We ran r2SCAN meta-GGA on F at the Σ19 (116) symmetric tilt grain boundary about [1-10] in bcc Mo (area per solute atom of 0.61 nm²) (remark: only its sign was checked against measurements) and found that its change in Griffith work of interfacial separation per solute atom (Rice-Wang, negative if embrittling), solute at the energetically preferred site on either fracture surface is -2.57 eV and its Δ(2γ_int), solute at its most stable site on either fracture surface is -0.67 J/m^2.